Computed values

r2SCAN+rVV10 predicts that the (100) Sb2Se2S surface in Pnma has an ionization energy of 5.45 eV.